DFT results

* LaTaP2 (R-3m): GGA-PBEsol elastic stiffness c13 99.98 GPa, elastic stiffness c33 200.8 GPa, elastic stiffness c44 110.5 GPa, VRH Poisson's ratio 0.275, longitudinal wave speed c<sub>L</sub> in a polycrystal 5.234 km s⁻¹, aggregate shear-wave velocity V<sub>S</sub> 2.916 km s⁻¹
* La<sub>2</sub>ScTe (R-3m): GGA-PBEsol elastic stiffness c13 32.80 GPa, elastic stiffness c33 60.81 GPa, elastic stiffness c44 28.18 GPa, VRH Poisson's ratio 0.310, longitudinal wave speed c<sub>L</sub> in a polycrystal 3.312 km s⁻¹, aggregate shear-wave velocity V<sub>S</sub> 1.739 km s⁻¹
* TaAu<sub>3</sub> (I4/mmm): r²SCAN elastic stiffness c13 187.6 GPa, elastic stiffness c33 230.6 GPa, elastic stiffness c44 97.60 GPa, VRH Poisson's ratio 0.380, longitudinal wave speed c<sub>L</sub> in a polycrystal 3.801 km s⁻¹, aggregate shear-wave velocity V<sub>S</sub> 1.673 km s⁻¹
* ordered Cd<sub>0.25</sub>Mg<sub>0.5</sub>Zn<sub>0.25</sub>S (P3m1): r²SCAN elastic stiffness c13 43.56 GPa, elastic stiffness c33 112.0 GPa, elastic stiffness c44 18.11 GPa, VRH Poisson's ratio 0.347, longitudinal wave speed c<sub>L</sub> in a polycrystal 5.312 km s⁻¹, aggregate shear-wave velocity V<sub>S</sub> 2.570 km s⁻¹